## Pb2Sn2TeSSe2 in Cm, 1 + 1 superlattice
optB88-vdW results
remark: doubtful
direction-averaged hole mass m<sub>h</sub> (harmonic mean): 0.293 m_0

## H1 In1 Se1 in P-1, #2
LDA results
remark: doubtful: it relaxed to a cell whose proportions differ from the given one's by over 8%
direction-averaged hole mass m<sub>h</sub> (harmonic mean): 0.910 m_0

## scandium indium aluminum nitride Sc<sub>2</sub>InAlN<sub>4</sub> in Pm, #6
LAK results
remark: doubtful
direction-averaged hole mass m<sub>h</sub> (harmonic mean): 1.209 m_0

## Ag1 Al1 Cu1 Ga1 Se2 Te2 in C2, #5, 1/1 superlattice
r2SCAN results
direction-averaged hole mass m<sub>h</sub> (harmonic mean): 0.271 m_0

## lanthanum aluminum selenide LaAlSe<sub>2</sub> in Pm, #6
r2SCAN results
direction-averaged hole mass m<sub>h</sub> (harmonic mean): 0.259 m_0
shear modulus (VRH average): 39.26 GPa
E<sub>VRH</sub>: 96.96 GPa
Hill-averaged Poisson ratio: 0.235
isotropic aggregate V<sub>P</sub>: 4.584 km/s
speed of sound (shear waves, polycrystal): 2.698 km/s

## Ba1 O1 Sr1 Te1 in Pma2, #28, 2/2 superlattice
PBEsol results
direction-averaged hole mass m<sub>h</sub> (harmonic mean): 0.644 m_0

## calcium magnesium sulfide CaMg<sub>2</sub>S<sub>3</sub> in P-3m1, #164
HSE06 results
direction-averaged hole mass m<sub>h</sub> (harmonic mean): 0.507 m_0

## Au1 Cs2 Cu1 Se1 Te1 in C2/m, #12, 2/2 superlattice
PBEsol results
remark: doubtful
direction-averaged hole mass m<sub>h</sub> (harmonic mean): 0.394 m_0

## copper indium gallium oxide Cu<sub>2</sub>InGaO<sub>4</sub> in R-3m, #166, 1/1 superlattice
PBEsol+U results
direction-averaged hole mass m<sub>h</sub> (harmonic mean): 2.046 m_0

## H1 In1 S1 in P-1, #2
r2SCAN+D3(BJ) results
direction-averaged hole mass m<sub>h</sub> (harmonic mean): 2.173 m_0

## lanthanum gallium telluride LaGaTe<sub>2</sub> in Pmn2<sub>1</sub>, #31
MS-PBEl results
direction-averaged hole mass m<sub>h</sub> (harmonic mean): 0.448 m_0
optical transition energy (median): 3.116 eV

## strontium indium tin hydride SrInSnH in P3m1, #156
PBEsol results
direction-averaged hole mass m<sub>h</sub> (harmonic mean): 0.090 m_0

## ordered InBr<sub>0.5</sub>Cl<sub>0.5</sub> in Pmmm, #47, 3/3 superlattice
HISS results
remark: doubtful
direction-averaged hole mass m<sub>h</sub> (harmonic mean): 0.305 m_0

## gallium vanadium oxide GaVO<sub>4</sub> in P2/c, #13
r2SCAN results
remark: doubtful
direction-averaged hole mass m<sub>h</sub> (harmonic mean): 1.112 m_0

## mercury zinc cadmium sulfide Hg<sub>2</sub>ZnCdS<sub>4</sub> in Cm, #8, 1/1 superlattice
r2SCAN results
direction-averaged hole mass m<sub>h</sub> (harmonic mean): 0.240 m_0

## calcium magnesium lead phosphide CaMgPb<sub>2</sub>P<sub>4</sub> in I-4, #82, 1/1 superlattice
PBEsol results
direction-averaged hole mass m<sub>h</sub> (harmonic mean): 0.255 m_0

## As1 Cs2 P1 Zn2 in P-6m2, #187, 1/1 superlattice
SCAN+rVV10 results
direction-averaged hole mass m<sub>h</sub> (harmonic mean): 0.156 m_0

## indium bromide InBr in Fm-3m, #225
r2SCAN results
direction-averaged hole mass m<sub>h</sub> (harmonic mean): 0.244 m_0

## beta-cristobalite SiO<sub>2</sub> in I-42d, #122
MS0 results
direction-averaged hole mass m<sub>h</sub> (harmonic mean): 2.640 m_0

## ordered Si<sub>0.5</sub>Ge<sub>0.5</sub>S<sub>2</sub> in I-4, #82, 1/1 superlattice
r2SCAN results
direction-averaged hole mass m<sub>h</sub> (harmonic mean): 1.214 m_0
shear modulus (VRH average): 19.01 GPa
E<sub>VRH</sub>: 46.30 GPa
Hill-averaged Poisson ratio: 0.217
isotropic aggregate V<sub>P</sub>: 4.390 km/s
speed of sound (shear waves, polycrystal): 2.638 km/s

## Cs1 S2 Sb1 in R3m, #160
PBEsol results
direction-averaged hole mass m<sub>h</sub> (harmonic mean): 1.386 m_0

## As1 Mg1 P1 Si1 in I2<sub>1</sub>2<sub>1</sub>2<sub>1</sub>, #24, 1/1 superlattice
PBEsol+D3(BJ) results
direction-averaged hole mass m<sub>h</sub> (harmonic mean): 0.284 m_0

## CsRbMg2Sb2 in P4mm
HSEsol results
direction-averaged hole mass m<sub>h</sub> (harmonic mean): 0.473 m_0
shear modulus (VRH average): 13.23 GPa
E<sub>VRH</sub>: 32.82 GPa
stiffness matrix element C11: 52.33 GPa
stiffness matrix element C12: 7.31 GPa
stiffness matrix element C13: 12.31 GPa

## K2BiSbS2Te2 in Pm, 1 + 1 superlattice
PBEsol results
remark: doubtful
direction-averaged hole mass m<sub>h</sub> (harmonic mean): 0.925 m_0

## C2 Cd1 Hg1 N4 in P-3m1, #164, 3/3 superlattice
MS-PBEl results
direction-averaged hole mass m<sub>h</sub> (harmonic mean): 1.585 m_0

## KAuAl2O4 in P-6m2, 1 + 1 superlattice
PBEsol results
remark: doubtful
direction-averaged hole mass m<sub>h</sub> (harmonic mean): 1.021 m_0

## ordered MgSe<sub>0.5</sub>S<sub>0.5</sub> in Pca2<sub>1</sub>, #29, 2/2 superlattice
GLLB-SC results
direction-averaged hole mass m<sub>h</sub> (harmonic mean): 0.843 m_0

## Au1 La2 Li1 O2 S1 Te1 in Pmm2, #25, 1/1 superlattice
WC results
direction-averaged hole mass m<sub>h</sub> (harmonic mean): 0.395 m_0

## thorium tin lead sulfide Th<sub>2</sub>SnPbS<sub>6</sub> in P-1, #2, 2/2 superlattice
PBEsol results
direction-averaged hole mass m<sub>h</sub> (harmonic mean): 0.719 m_0

## YLuAg2Te4 in P-3m1, 1 + 1 superlattice
optB88-vdW results
direction-averaged hole mass m<sub>h</sub> (harmonic mean): 0.221 m_0

## barium copper gold arsenide Ba<sub>4</sub>CuAuAs<sub>2</sub> in P4/mmm, #123, 1/1 superlattice
mTASK results
direction-averaged hole mass m<sub>h</sub> (harmonic mean): 0.237 m_0

## rubidium aluminum arsenide RbAlAs in C2/m, #12
PBEsol results
direction-averaged hole mass m<sub>h</sub> (harmonic mean): 0.412 m_0